Compound, Functional, Remark, Result
Hf_S in free-standing monolayer 2H-MoS2, r²SCAN+rVV10, "a lower bound, as the guest's own compounds aren't counted; not checked against measurements", "formation energy of the neutral defect (Mo-rich, Hf from hcp Hf) 1.40 eV; formation energy of the neutral defect (S-rich, Hf from hcp Hf) 2.79 eV"
SH at an selenium site in freestanding monolayer 2H-WSe2, r²SCAN+rVV10, not checked against measurements, "formation energy when neutral (from α-S, H2 gas and solid Se) 0.97 eV"